Task: estimate the HSE06 hybrid DFT result for Ba₂Sr₂SeTe₃ (space group Cmmm).
Answer: computed band gap 2.43 eV

Task: estimate the r2SCAN meta-GGA result for a neutral selenium-on-sulfur antisite defect (site 1 of 6) in Cd₄Hg₃S₆Se (space group R3m) (42-atom cell).
Answer: mean radial shift ⟨Δr⟩ of the defect's first neighbours (negative if inward) 0.085 Å and greatest distance moved by any host atom 0.095 Å

Task: estimate the BEEF-vdW result for a neutral Ge vacancy (site 5 of 8) in SnGe8C (space group Cm) (30-atom cell, from the pure elements) (remark: doubtful: it includes the strain energy of another functional's geometry).
Answer: E_f -0.72 eV

Task: estimate the HSEsol result for a sheet of HfZrS3Se (space group C2/m) (1 layer).
Answer: conduction band minimum below the vacuum level 5.16 eV

Task: estimate the rSCAN result for InAl3P2SbAs (space group Cm).
Answer: computed band gap 1.24 eV

Q: What does PBEsol+D3(BJ) give for an indium substitutional in tellurium (Te) (space group P3₁21) (1 in 27) (remark: doubtful: it includes the strain energy of another functional's geometry)?
A: The ΔE_sub is -0.55 eV.

Task: estimate the PET-OMat-S (machine-learned potential) result for Y₃Ni₂AuIn₃ (space group P-62m).
Answer: elastic modulus C44 52.16 GPa, Voigt-Reuss-Hill Poisson ratio ν_VRH 0.320, speed of sound (longitudinal, polycrystalline) 3.959 km s⁻¹, vt (polycrystal) 2.038 km s⁻¹ and Debye temperature (elastic) 244.6 K

Task: estimate the DFT (PBEsol) result for a (001) slab of Ta₅Sb₄ (space group I4/m) (5.3 Å film).
Answer: surface energy per unit area 1.75 J/m²

Task: estimate the optB86b-vdW result for the neutral vanadium vacancy in LaV₂Si₂C (space group P4/mmm) (24-atom cell, from the pure elements) (remark: doubtful: it includes the strain energy of another functional's geometry).
Answer: E_f 3.76 eV

Task: estimate the rVV10 result for a selenium-for-iodine substitution (site 2 of 8) in 8H polytype of cadmium iodide (space group P3m1) (1 in 24).
Answer: net spin magnetization integrated over the cell 1 μB and largest local magnetic moment (spin contribution) 0.449 μB

Task: estimate the HSE12 result for the (010) surface of La2AgCu (space group Pmn21) (22.4 Å film) (remark: doubtful: it includes the strain energy of another functional's geometry).
Answer: surface energy per unit area 0.95 J/m²

Q: What does r2SCAN meta-GGA give for a (110) slab of LaYRhCu (space group F-43m) (4.9 Å film)?
A: The avg. NN distance rNN is 2.679 Å, the distance between the top and bottom atomic planes of the slab is 2.977 Å and the minimum interatomic distance is 2.578 Å.

Task: estimate the r2SCAN+D3(BJ) result for a neutral Os vacancy in Sr2OsH6 (space group Fm-3m) (72-atom cell).
Answer: net spin magnetization integrated over the cell 2 μB and largest local magnetic moment (spin contribution) 0.153 μB

Q: What does HSE12s give for the (100) surface of AlBN2 (space group P-4m2) (9.8 Å film)?
A: The computed smallest valence-to-conduction band gap at the same k-point is 3.848 eV.

Task: estimate the HSE06 hybrid DFT result for an arsenic-for-phosphorus substitution in Ti₄P₃ (space group I-43d) (1 in 12).
Answer: ΔE_sub 0.70 eV

Q: What does r2SCAN meta-GGA give for a bismuth-for-magnesium substitution in Mg₂Cd₃HgTe₆ (space group P-4m2) (1 in 8)?
A: The unit-cell edge length a is 4.683 Å, the cell length c is 19.38 Å, the mean distance between the dopant and its 4 nearest neighbours is 3.060 Å and the volume change per atom is 1.692 %.